DFT results

Te8S [C2], temperature: 600, bands: hse06, carriers: holes, doping: 19 | AMSET without the carriers' screening of phonons (r²SCAN's bands fitted to HSE06's, with spin-orbit coupling) | p-type Seebeck coefficient S (10¹⁹ cm⁻³, 600 K, AMSET): 343 uV/K
CaPb₄Te₅ [I4/m], temperature: 600, bands: hse06, carriers: holes, doping: 19 | AMSET without the carriers' screening of phonons (r²SCAN's bands fitted to HSE06's, with spin-orbit coupling) | p-type Seebeck coefficient S (10¹⁹ cm⁻³, 600 K, AMSET): 392 uV/K | peak thermoelectric power factor (PF) for holes calculated with AMSET at 600 K: 24.6 μW/(cm K²) | peak thermoelectric power factor (PF) for holes along the most favorable axis calculated with AMSET at 600 K: 25.3 μW/(cm K²) | p-type power factor anisotropy at 600 K (AMSET, best-axis peak over worst-axis value at the same doping): 1.1 | p-type zT_max at 600 K for an assumed κ_lat: 0.97
AgZnAuSiTe4 [I-4], temperature: 600, bands: hse06, carriers: holes, doping: 19 | AMSET without the carriers' screening of phonons (r²SCAN's bands fitted to HSE06's, with spin-orbit coupling) | p-type Seebeck coefficient S (10¹⁹ cm⁻³, 600 K, AMSET): 334 uV/K | peak thermoelectric power factor (PF) for holes calculated with AMSET at 600 K: 16.6 μW/(cm K²) | peak thermoelectric power factor (PF) for holes along the most favorable axis calculated with AMSET at 600 K: 16.9 μW/(cm K²) | p-type power factor anisotropy at 600 K (AMSET, best-axis peak over worst-axis value at the same doping): 1.0 | p-type zT_max at 600 K for an assumed κ_lat: 0.58
LiHfZrIr2CuSn2 [R3m], temperature: 600, bands: hse06, carriers: holes, doping: 19 | AMSET without the carriers' screening of phonons (r²SCAN's bands fitted to HSE06's, with spin-orbit coupling) | p-type Seebeck coefficient S (10¹⁹ cm⁻³, 600 K, AMSET): 566 uV/K | peak thermoelectric power factor (PF) for holes calculated with AMSET at 600 K: 88.6 μW/(cm K²) | peak thermoelectric power factor (PF) for holes along the most favorable axis calculated with AMSET at 600 K: 100.1 μW/(cm K²) | p-type power factor anisotropy at 600 K (AMSET, best-axis peak over worst-axis value at the same doping): 1.2 | p-type zT_max at 600 K for an assumed κ_lat: 2.07
KBa₃Ce₃PaAs₈ [R3̄m], temperature: 600, bands: hse06, carriers: holes, doping: 19 | AMSET without the carriers' screening of phonons (r²SCAN's bands fitted to HSE06's, with spin-orbit coupling) | p-type Seebeck coefficient S (10¹⁹ cm⁻³, 600 K, AMSET): 499 uV/K | peak thermoelectric power factor (PF) for holes calculated with AMSET at 600 K: 9.4 μW/(cm K²) | peak thermoelectric power factor (PF) for holes along the most favorable axis calculated with AMSET at 600 K: 9.7 μW/(cm K²) | p-type power factor anisotropy at 600 K (AMSET, best-axis peak over worst-axis value at the same doping): 1.1 | p-type zT_max at 600 K for an assumed κ_lat: 0.42
AuAlGeTe4 [I-4], temperature: 600, bands: hse06, carriers: holes, doping: 19 | AMSET without the carriers' screening of phonons (r²SCAN's bands fitted to HSE06's, with spin-orbit coupling) | p-type Seebeck coefficient S (10¹⁹ cm⁻³, 600 K, AMSET): 326 uV/K | peak thermoelectric power factor (PF) for holes calculated with AMSET at 600 K: 22.1 μW/(cm K²) | peak thermoelectric power factor (PF) for holes along the most favorable axis calculated with AMSET at 600 K: 22.8 μW/(cm K²) | p-type power factor anisotropy at 600 K (AMSET, best-axis peak over worst-axis value at the same doping): 1.1 | p-type zT_max at 600 K for an assumed κ_lat: 0.66
ScAsTe₃ [C2/m], temperature: 600, bands: hse06, carriers: holes, doping: 19 | AMSET without the carriers' screening of phonons (r²SCAN's bands fitted to HSE06's, with spin-orbit coupling) | p-type Seebeck coefficient S (10¹⁹ cm⁻³, 600 K, AMSET): 291 uV/K | peak thermoelectric power factor (PF) for holes calculated with AMSET at 600 K: 10.4 μW/(cm K²) | peak thermoelectric power factor (PF) for holes along the most favorable axis calculated with AMSET at 600 K: 29.7 μW/(cm K²) | p-type power factor anisotropy at 600 K (AMSET, best-axis peak over worst-axis value at the same doping): 19.4 | p-type zT_max at 600 K for an assumed κ_lat: 0.44
Ba₃CeTe₇ [Imm2], temperature: 600, bands: hse06, carriers: holes, doping: 19 | AMSET without the carriers' screening of phonons (r²SCAN's bands fitted to HSE06's, with spin-orbit coupling) | p-type Seebeck coefficient S (10¹⁹ cm⁻³, 600 K, AMSET): 523 uV/K | peak thermoelectric power factor (PF) for holes calculated with AMSET at 600 K: 3.1 μW/(cm K²) | peak thermoelectric power factor (PF) for holes along the most favorable axis calculated with AMSET at 600 K: 4.1 μW/(cm K²) | p-type power factor anisotropy at 600 K (AMSET, best-axis peak over worst-axis value at the same doping): 1.6 | p-type zT_max at 600 K for an assumed κ_lat: 0.18
LiCuAsP₃ [P1̄], temperature: 600, bands: hse06, carriers: holes, doping: 19 | AMSET without the carriers' screening of phonons (r²SCAN's bands fitted to HSE06's, with spin-orbit coupling) | p-type Seebeck coefficient S (10¹⁹ cm⁻³, 600 K, AMSET): 396 uV/K | peak thermoelectric power factor (PF) for holes calculated with AMSET at 600 K: 25.1 μW/(cm K²) | peak thermoelectric power factor (PF) for holes along the most favorable axis calculated with AMSET at 600 K: 32.6 μW/(cm K²) | p-type power factor anisotropy at 600 K (AMSET, best-axis peak over worst-axis value at the same doping): 1.8 | p-type zT_max at 600 K for an assumed κ_lat: 0.94
LiMg₂InSb₄ [Pc], temperature: 600, bands: hse06, carriers: holes, doping: 19 | AMSET without the carriers' screening of phonons (r²SCAN's bands fitted to HSE06's, with spin-orbit coupling) | p-type Seebeck coefficient S (10¹⁹ cm⁻³, 600 K, AMSET): 354 uV/K | peak thermoelectric power factor (PF) for holes calculated with AMSET at 600 K: 14.1 μW/(cm K²) | peak thermoelectric power factor (PF) for holes along the most favorable axis calculated with AMSET at 600 K: 17.4 μW/(cm K²) | p-type power factor anisotropy at 600 K (AMSET, best-axis peak over worst-axis value at the same doping): 2.0 | p-type zT_max at 600 K for an assumed κ_lat: 0.58
Au₄WO₅ [I4], temperature: 600, bands: hse06, carriers: holes, doping: 19 | AMSET without the carriers' screening of phonons (r²SCAN's bands fitted to HSE06's, with spin-orbit coupling) | p-type Seebeck coefficient S (10¹⁹ cm⁻³, 600 K, AMSET): 415 uV/K | peak thermoelectric power factor (PF) for holes calculated with AMSET at 600 K: 5.4 μW/(cm K²) | peak thermoelectric power factor (PF) for holes along the most favorable axis calculated with AMSET at 600 K: 7.0 μW/(cm K²) | p-type power factor anisotropy at 600 K (AMSET, best-axis peak over worst-axis value at the same doping): 1.6 | p-type zT_max at 600 K for an assumed κ_lat: 0.28
ordered Cd₀.₅Zn₀.₅As₀.₅P₀.₅ [P2₁2₁2₁], temperature: 600, bands: hse06, carriers: holes, doping: 19 | AMSET without the carriers' screening of phonons (r²SCAN's bands fitted to HSE06's, with spin-orbit coupling) | p-type Seebeck coefficient S (10¹⁹ cm⁻³, 600 K, AMSET): 323 uV/K | peak thermoelectric power factor (PF) for holes calculated with AMSET at 600 K: 21.8 μW/(cm K²) | peak thermoelectric power factor (PF) for holes along the most favorable axis calculated with AMSET at 600 K: 26.2 μW/(cm K²) | p-type power factor anisotropy at 600 K (AMSET, best-axis peak over worst-axis value at the same doping): 1.5 | p-type zT_max at 600 K for an assumed κ_lat: 0.74
ordered Cd₀.₅Zn₀.₅Sb [Pca2₁], temperature: 600, bands: hse06, carriers: holes, doping: 19 | AMSET without the carriers' screening of phonons (r²SCAN's bands fitted to HSE06's, with spin-orbit coupling) | p-type Seebeck coefficient S (10¹⁹ cm⁻³, 600 K, AMSET): 253 uV/K | peak thermoelectric power factor (PF) for holes calculated with AMSET at 600 K: 14.6 μW/(cm K²) | peak thermoelectric power factor (PF) for holes along the most favorable axis calculated with AMSET at 600 K: 21.6 μW/(cm K²) | p-type power factor anisotropy at 600 K (AMSET, best-axis peak over worst-axis value at the same doping): 2.4 | p-type zT_max at 600 K for an assumed κ_lat: 0.57
HgP2 [Pna21], temperature: 600, bands: hse06, carriers: holes, doping: 19 | AMSET without the carriers' screening of phonons (r²SCAN's bands fitted to HSE06's, with spin-orbit coupling) | p-type Seebeck coefficient S (10¹⁹ cm⁻³, 600 K, AMSET): 442 uV/K | peak thermoelectric power factor (PF) for holes calculated with AMSET at 600 K: 24.8 μW/(cm K²) | peak thermoelectric power factor (PF) for holes along the most favorable axis calculated with AMSET at 600 K: 34.7 μW/(cm K²) | p-type power factor anisotropy at 600 K (AMSET, best-axis peak over worst-axis value at the same doping): 2.9 | p-type zT_max at 600 K for an assumed κ_lat: 0.86
antiperovskite Sr₃SbN, temperature: 600, bands: hse06, carriers: holes, doping: 19 | AMSET without the carriers' screening of phonons (r²SCAN's bands fitted to HSE06's, with spin-orbit coupling) | p-type Seebeck coefficient S (10¹⁹ cm⁻³, 600 K, AMSET): 281 uV/K | peak thermoelectric power factor (PF) for holes calculated with AMSET at 600 K: 4.6 μW/(cm K²) | peak thermoelectric power factor (PF) for holes along the most favorable axis calculated with AMSET at 600 K: 4.6 μW/(cm K²) | p-type power factor anisotropy at 600 K (AMSET, best-axis peak over worst-axis value at the same doping): 1.0 | p-type zT_max at 600 K for an assumed κ_lat: 0.21
Na2ZnPbSn4 [P1], temperature: 600, carriers: holes, doping: 19 | AMSET, without screening, in r²SCAN with spin-orbit coupling | p-type Seebeck coefficient S (10¹⁹ cm⁻³, 600 K, AMSET): 335 uV/K
Ag₂ZnTiTe₄ [I4̄2m], temperature: 600, bands: hse06, carriers: holes, doping: 19 | AMSET without the carriers' screening of phonons (r²SCAN's bands fitted to HSE06's, with spin-orbit coupling) | p-type Seebeck coefficient S (10¹⁹ cm⁻³, 600 K, AMSET): 426 uV/K | peak thermoelectric power factor (PF) for holes calculated with AMSET at 600 K: 11.1 μW/(cm K²) | peak thermoelectric power factor (PF) for holes along the most favorable axis calculated with AMSET at 600 K: 16.5 μW/(cm K²) | p-type power factor anisotropy at 600 K (AMSET, best-axis peak over worst-axis value at the same doping): 49.9 | p-type zT_max at 600 K for an assumed κ_lat: 0.53
ScSbTe₃ [C2/c], temperature: 600, bands: hse06, carriers: holes, doping: 19 | AMSET without the carriers' screening of phonons (r²SCAN's bands fitted to HSE06's, with spin-orbit coupling) | p-type Seebeck coefficient S (10¹⁹ cm⁻³, 600 K, AMSET): 438 uV/K | peak thermoelectric power factor (PF) for holes calculated with AMSET at 600 K: 10.6 μW/(cm K²) | peak thermoelectric power factor (PF) for holes along the most favorable axis calculated with AMSET at 600 K: 14.6 μW/(cm K²) | p-type power factor anisotropy at 600 K (AMSET, best-axis peak over worst-axis value at the same doping): 2.3 | p-type zT_max at 600 K for an assumed κ_lat: 0.46
CsCu2VTe4 [C2], temperature: 600, bands: hse06, carriers: holes, doping: 19 | AMSET without the carriers' screening of phonons (r²SCAN's bands fitted to HSE06's, with spin-orbit coupling) | p-type Seebeck coefficient S (10¹⁹ cm⁻³, 600 K, AMSET): 406 uV/K | peak thermoelectric power factor (PF) for holes calculated with AMSET at 600 K: 6.8 μW/(cm K²) | peak thermoelectric power factor (PF) for holes along the most favorable axis calculated with AMSET at 600 K: 10.5 μW/(cm K²) | p-type power factor anisotropy at 600 K (AMSET, best-axis peak over worst-axis value at the same doping): 7.1 | p-type zT_max at 600 K for an assumed κ_lat: 0.32
ordered CdSb₀.₅As₀.₅ [Pca2₁], temperature: 600, bands: hse06, carriers: holes, doping: 19 | AMSET without the carriers' screening of phonons (r²SCAN's bands fitted to HSE06's, with spin-orbit coupling) | p-type Seebeck coefficient S (10¹⁹ cm⁻³, 600 K, AMSET): 314 uV/K | peak thermoelectric power factor (PF) for holes calculated with AMSET at 600 K: 21.0 μW/(cm K²) | peak thermoelectric power factor (PF) for holes along the most favorable axis calculated with AMSET at 600 K: 27.6 μW/(cm K²) | p-type power factor anisotropy at 600 K (AMSET, best-axis peak over worst-axis value at the same doping): 1.7 | p-type zT_max at 600 K for an assumed κ_lat: 0.79
LiZrPtIn [F-43m], temperature: 600, bands: hse06, carriers: holes, doping: 19 | AMSET without the carriers' screening of phonons (r²SCAN's bands fitted to HSE06's, with spin-orbit coupling) | p-type Seebeck coefficient S (10¹⁹ cm⁻³, 600 K, AMSET): 591 uV/K | peak thermoelectric power factor (PF) for holes calculated with AMSET at 600 K: 83.7 μW/(cm K²) | peak thermoelectric power factor (PF) for holes along the most favorable axis calculated with AMSET at 600 K: 83.7 μW/(cm K²) | p-type power factor anisotropy at 600 K (AMSET, best-axis peak over worst-axis value at the same doping): 1.0 | p-type zT_max at 600 K for an assumed κ_lat: 2.25
Ga₂Te₅ [P4/nnc], temperature: 600, bands: hse06, carriers: holes, doping: 19 | AMSET without the carriers' screening of phonons (r²SCAN's bands fitted to HSE06's, with spin-orbit coupling) | p-type Seebeck coefficient S (10¹⁹ cm⁻³, 600 K, AMSET): 370 uV/K | peak thermoelectric power factor (PF) for holes calculated with AMSET at 600 K: 6.6 μW/(cm K²) | peak thermoelectric power factor (PF) for holes along the most favorable axis calculated with AMSET at 600 K: 8.4 μW/(cm K²) | p-type power factor anisotropy at 600 K (AMSET, best-axis peak over worst-axis value at the same doping): 2.8 | p-type zT_max at 600 K for an assumed κ_lat: 0.35
NaBiTe₂ [Fd3̄m], temperature: 600, bands: hse06, carriers: holes, doping: 19 | AMSET without the carriers' screening of phonons (r²SCAN's bands fitted to HSE06's, with spin-orbit coupling) | p-type Seebeck coefficient S (10¹⁹ cm⁻³, 600 K, AMSET): 554 uV/K | peak thermoelectric power factor (PF) for holes calculated with AMSET at 600 K: 11.0 μW/(cm K²) | peak thermoelectric power factor (PF) for holes along the most favorable axis calculated with AMSET at 600 K: 11.0 μW/(cm K²) | p-type power factor anisotropy at 600 K (AMSET, best-axis peak over worst-axis value at the same doping): 1.0 | p-type zT_max at 600 K for an assumed κ_lat: 0.53
NaPb₂LaSe₄ [Imma], temperature: 600, bands: hse06, carriers: holes, doping: 19 | AMSET without the carriers' screening of phonons (r²SCAN's bands fitted to HSE06's, with spin-orbit coupling) | p-type Seebeck coefficient S (10¹⁹ cm⁻³, 600 K, AMSET): 339 uV/K
ordered Mg₀.₂₅Hg₀.₅Zn₀.₂₅Te [I4̄2m], temperature: 600, bands: hse06, carriers: holes, doping: 19 | AMSET without the carriers' screening of phonons (r²SCAN's bands fitted to HSE06's, with spin-orbit coupling) | p-type Seebeck coefficient S (10¹⁹ cm⁻³, 600 K, AMSET): 368 uV/K | peak thermoelectric power factor (PF) for holes calculated with AMSET at 600 K: 10.3 μW/(cm K²) | peak thermoelectric power factor (PF) for holes along the most favorable axis calculated with AMSET at 600 K: 10.8 μW/(cm K²) | p-type power factor anisotropy at 600 K (AMSET, best-axis peak over worst-axis value at the same doping): 1.2 | p-type zT_max at 600 K for an assumed κ_lat: 0.43
LaWN₃ [R3c], temperature: 600, bands: hse06, carriers: holes, doping: 19 | AMSET without the carriers' screening of phonons (r²SCAN's bands fitted to HSE06's, with spin-orbit coupling) | p-type Seebeck coefficient S (10¹⁹ cm⁻³, 600 K, AMSET): 491 uV/K | peak thermoelectric power factor (PF) for holes calculated with AMSET at 600 K: 14.1 μW/(cm K²) | peak thermoelectric power factor (PF) for holes along the most favorable axis calculated with AMSET at 600 K: 15.2 μW/(cm K²) | p-type power factor anisotropy at 600 K (AMSET, best-axis peak over worst-axis value at the same doping): 1.1 | p-type zT_max at 600 K for an assumed κ_lat: 0.56
In3SbTe3 [Cm], temperature: 600, bands: hse06, carriers: holes, doping: 19 | AMSET without the carriers' screening of phonons (r²SCAN's bands fitted to HSE06's, with spin-orbit coupling) | p-type Seebeck coefficient S (10¹⁹ cm⁻³, 600 K, AMSET): 363 uV/K | peak thermoelectric power factor (PF) for holes calculated with AMSET at 600 K: 7.8 μW/(cm K²) | peak thermoelectric power factor (PF) for holes along the most favorable axis calculated with AMSET at 600 K: 20.0 μW/(cm K²) | p-type power factor anisotropy at 600 K (AMSET, best-axis peak over worst-axis value at the same doping): 28.8 | p-type zT_max at 600 K for an assumed κ_lat: 0.38
BaCeAs₂ [R3̄m], temperature: 600, bands: hse06, carriers: holes, doping: 19 | AMSET without the carriers' screening of phonons (r²SCAN's bands fitted to HSE06's, with spin-orbit coupling) | p-type Seebeck coefficient S (10¹⁹ cm⁻³, 600 K, AMSET): 424 uV/K | peak thermoelectric power factor (PF) for holes calculated with AMSET at 600 K: 22.8 μW/(cm K²) | peak thermoelectric power factor (PF) for holes along the most favorable axis calculated with AMSET at 600 K: 27.9 μW/(cm K²) | p-type power factor anisotropy at 600 K (AMSET, best-axis peak over worst-axis value at the same doping): 1.3 | p-type zT_max at 600 K for an assumed κ_lat: 0.61
Cd₂NiO₄ [P4₁22], temperature: 600, bands: hse06, carriers: holes, doping: 19 | AMSET without the carriers' screening of phonons (r²SCAN's bands fitted to HSE06's, with spin-orbit coupling) | p-type Seebeck coefficient S (10¹⁹ cm⁻³, 600 K, AMSET): 670 uV/K | peak thermoelectric power factor (PF) for holes calculated with AMSET at 600 K: 7.5 μW/(cm K²) | peak thermoelectric power factor (PF) for holes along the most favorable axis calculated with AMSET at 600 K: 10.0 μW/(cm K²) | p-type power factor anisotropy at 600 K (AMSET, best-axis peak over worst-axis value at the same doping): 1.6 | p-type zT_max at 600 K for an assumed κ_lat: 0.41
CdAlBiTe [R3m], temperature: 600, bands: hse06, carriers: holes, doping: 19 | AMSET without the carriers' screening of phonons (r²SCAN's bands fitted to HSE06's, with spin-orbit coupling) | p-type Seebeck coefficient S (10¹⁹ cm⁻³, 600 K, AMSET): 183 uV/K | peak thermoelectric power factor (PF) for holes calculated with AMSET at 600 K: 11.8 μW/(cm K²) | peak thermoelectric power factor (PF) for holes along the most favorable axis calculated with AMSET at 600 K: 14.5 μW/(cm K²) | p-type power factor anisotropy at 600 K (AMSET, best-axis peak over worst-axis value at the same doping): 2.3 | p-type zT_max at 600 K for an assumed κ_lat: 0.40
CsGa₅Te₈ [I4̄m2], temperature: 600, bands: hse06, carriers: holes, doping: 19 | AMSET without the carriers' screening of phonons (r²SCAN's bands fitted to HSE06's, with spin-orbit coupling) | p-type Seebeck coefficient S (10¹⁹ cm⁻³, 600 K, AMSET): 447 uV/K | peak thermoelectric power factor (PF) for holes calculated with AMSET at 600 K: 8.6 μW/(cm K²) | peak thermoelectric power factor (PF) for holes along the most favorable axis calculated with AMSET at 600 K: 8.9 μW/(cm K²) | p-type power factor anisotropy at 600 K (AMSET, best-axis peak over worst-axis value at the same doping): 1.1 | p-type zT_max at 600 K for an assumed κ_lat: 0.38
Ag₂ZnSiTe₄ [I4̄], temperature: 600, bands: hse06, carriers: holes, doping: 19 | AMSET without the carriers' screening of phonons (r²SCAN's bands fitted to HSE06's, with spin-orbit coupling) | p-type Seebeck coefficient S (10¹⁹ cm⁻³, 600 K, AMSET): 350 uV/K | peak thermoelectric power factor (PF) for holes calculated with AMSET at 600 K: 17.3 μW/(cm K²) | peak thermoelectric power factor (PF) for holes along the most favorable axis calculated with AMSET at 600 K: 18.0 μW/(cm K²) | p-type power factor anisotropy at 600 K (AMSET, best-axis peak over worst-axis value at the same doping): 1.1 | p-type zT_max at 600 K for an assumed κ_lat: 0.61